First-principles data

Mg5S3SeTe (Imm2), applied [100]–[010] shear of +2.25%; PBEsol; theoretical VBM–CBM gap 1.60 eV
Ba2ZnF6 (P-3m1), uniaxial [0001] strain of +0.75%; HSE06; theoretical VBM–CBM gap 8.29 eV
Os4Al3Si (P4/mmm); HSE06; theoretical VBM–CBM gap 0.00 eV
CsRbSe (F-43m), constrained to the CsRbTe lattice; MS1; theoretical VBM–CBM gap 1.93 eV
KPSSe2 (Immm); PBEsol; theoretical VBM–CBM gap 0.88 eV
pyrite-type SiO2; LAK; theoretical VBM–CBM gap 5.48 eV [experiment: SiO2 (phase not stated): band gap = 9.0 eV (indirect)]
Ag2PbSiS2Se2 (Fmm2); HSE06; theoretical VBM–CBM gap 1.88 eV
Sb4Se4Br3Cl (Cm); HSE06+D3(BJ); theoretical VBM–CBM gap 1.37 eV
W3ZrTi2N6 (P4/mmm); r2SCAN; theoretical VBM–CBM gap 0.00 eV
Ba2Sr2Zn (P4/mmm); rSCAN; theoretical VBM–CBM gap 0.00 eV
RbLi2YCl6 (R-3), applied [0001]–[1-100] shear of +1.8%; TPSSh; theoretical VBM–CBM gap 6.36 eV
Zn3SSe2 (I-4m2); mTASK; theoretical VBM–CBM gap 3.30 eV
CuGaGe2O6 (R3); HSE06 (remark: doubtful); theoretical VBM–CBM gap 1.16 eV
AlCl2I (C2/m); GLLB-SC; theoretical VBM–CBM gap 6.50 eV
Mg2Nb2Ti (I4/mmm), constrained to the Mg2Hf2Ti lattice; optB88-vdW; theoretical VBM–CBM gap 0.00 eV
AlGa2P2Sb (Cm), (100)-plane biaxial strain: -1%; LAK; theoretical VBM–CBM gap 1.24 eV